LDA predicts that SiIn [F-43m, No. 216] has an enthalpy of formation of 0.47 eV atom⁻¹. GGA-PBE predicts that La2Fe9Co3P7 [P-6] has a total magnetic moment per atom of 0.05 Bohr magnetons per atom.